Calculated properties

Formula & Symmetry & System & Theory & Remark & Surface energy [J/m²] \\
\hline
Mg2BeSi3P6 & I-42d & (105) surface & DFT-r2SCAN & may be polar & 0.96 \\
monoclinic AgO(110) slab & C2/c & - & DFT-PBEsol & - & 0.68 \\
tetragonal Li$_8$CuAg$_2$AuSb$_4$(112) slab & I-42m & - & DFT-r2SCAN & - & 0.49 \\
ε-Ti$_2$N(101) slab & P4$_2$/mnm & - & DFT-r2SCAN & - & 2.75 \\
rhombohedral ClO$_3$F(13-41) slab & R3m & - & r2SCAN+rVV10 & - & 0.08 \\
CoRu3Ga4 & Im-3m & (310) surface & DFT-r2SCAN & - & 2.14 \\
hexagonal ScCd$_2$(11-20) slab & P6$_2$22 & - & DFT-r2SCAN & - & 0.88 \\
trigonal LiMg$_6$CoTa$_4$O$_{18}$(10-12) slab & P3 & nonmagnetic calculation & r2SCAN+rVV10 & may be polar & 1.73 \\
triclinic Rb$_3$ReO$_5$(1-10) slab & P-1 & - & DFT-r2SCAN & - & 0.20 \\
triclinic BaGa$_2$SiS$_6$(001) slab & P1 & - & DFT-r2SCAN & may be polar & 0.52 \\
orthorhombic CsAu$_2$(103) slab & Immm & - & r2SCAN+rVV10 & - & 0.47 \\
orthorhombic NaLiBeF$_4$(112) slab & Pnma & - & DFT-r2SCAN & - & 0.54 \\
BeAlRhSe4 & Imma & (110) surface & DFT-r2SCAN & - & 0.58 \\
orthorhombic MgSnN$_2$(010) slab & Pna2$_1$ & - & DFT-r2SCAN & - & 1.77 \\
rhombohedral Ru$_3$RhSb$_9$Te$_3$(11-20) slab & R3 & - & DFT-r2SCAN & - & 0.90 \\
pyrite-type MnSe$_2$(100) slab & - & - & DFT-r2SCAN & - & 0.35 \\
triclinic Ag$_3$CuSi$_2$Te$_6$(1-10) slab & P1 & - & r2SCAN+rVV10 & - & 0.41 \\
MgCoB4 & Pbam & (121) surface, no spin & DFT-r2SCAN & - & 2.35 \\
tetragonal CaNiCuP$_2$(116) slab & I-4m2 & nonmagnetic calculation & DFT-r2SCAN & - & 0.97 \\
orthorhombic NaW(O$_2$)F$_5$(001) slab & Fmm2 & - & r2SCAN+U+rVV10 & - & 0.15 \\
antifluorite Rh$_2$P(110) slab & - & - & DFT-r2SCAN & - & 1.85 \\
TaB & Cmcm & (010) surface & DFT-r2SCAN & - & 3.39 \\
trigonal Ge$_3$Te$_2$Se(0001) slab & P3m1 & - & DFT-r2SCAN & may be polar & 0.22 \\
tetragonal AgCu$_2$TaSe$_4$(101) slab & P-42m & - & DFT-r2SCAN & - & 0.52 \\